When tetragonal Cd1 Te2 Zn1 (P-4m2) (-1.2% biaxial strain in the (110) plane) is calculated with r2SCAN, the directionally averaged hole effective mass (harmonic mean) is 0.215 mₑ, the total energy per atom referenced to zero strain is 1.516 meV per atom and the average in-plane stress (tensile positive) is -0.648 GPa.
We ran r2SCAN on tetragonal In1 N2 Y1 (P4/nmm) and found that its directionally averaged hole effective mass (harmonic mean) is 0.720 mₑ.
We ran PBE on rhombohedral Fe3 Ga1 O6 (R3) and found that its directionally averaged hole effective mass (harmonic mean) is 1.799 mₑ and its maximum atom-resolved spin moment is 3.780 μB.
When mullite-type Bi2Al4O9 (+2% uniaxial strain along [010]) is calculated with r2SCAN, the directionally averaged hole effective mass (harmonic mean) is 1.893 mₑ, the total energy per atom referenced to zero strain is 2.421 meV per atom and the applied uniaxial stress (σ > 0 for tension) is 3.260 GPa.
When tetragonal BST50 (P4/mmm) (+1.2% uniaxial strain along [100]) is calculated with PBEsol (remark: doubtful), the directionally averaged hole effective mass (harmonic mean) is 1.158 mₑ.
We ran PBE+D3(BJ) on trigonal Al4 S1 Se1 Te2 (P3m1) and found that its directionally averaged hole effective mass (harmonic mean) is 0.335 mₑ.
When SiO2 (Cmcm) (+0.5% biaxial strain in the (100) plane) is calculated with PBEsol (remark: doubtful), the directionally averaged hole effective mass (harmonic mean) is 1.847 mₑ.
When orthorhombic Cd4 Se1 Te5 Zn2 (Pmm2) (+2.4% biaxial strain in the (010) plane) is calculated with r2SCAN, the directionally averaged hole effective mass (harmonic mean) is 0.216 mₑ, the total energy per atom referenced to zero strain is 8.233 meV per atom and the average in-plane stress (tensile positive) is 1.826 GPa.
When Mg3CdZn4O8 (Pm) is calculated with r2SCAN, the directionally averaged hole effective mass (harmonic mean) is 0.917 mₑ.
We ran PBEsol on orthorhombic Hf1 O9 Pb3 Sn2 (Cmmm) (remark: doubtful) and found that its directionally averaged hole effective mass (harmonic mean) is 1.712 mₑ.
We ran PBE on a sheet of Pt1 S1 Se3 Sn1 and found that its directionally averaged hole effective mass (harmonic mean) is 0.433 mₑ.
We ran mBJ on monoclinic Nb1 O8 Sc2 Ta1 (P2) (remark: doubtful) and found that its directionally averaged hole effective mass (harmonic mean) is 2.961 mₑ.